0.25 ML O(fcc)/Ir(111)-(2×2), surface Ir atom (bonded to O and 9 Ir, and to Co of the adsorbate; 1.1 Å below the adsorbate-free surface's top heavy atom) beside reacted CoCp(CO)2 (split into C6H5CoO (on Ir) and CO (on Ir)), at a coverage of 0.98/nm² by r²SCAN+rVV10 (remark: other products may be lower) => interatomic distance between bonded Ir and O atoms 2.05 Å, min. Ir-Ir bond distance 2.63 Å, largest bond length d(Ir–Ir) 2.79 Å, Ir(surface)-Co(adsorbate) bond distance 2.52 Å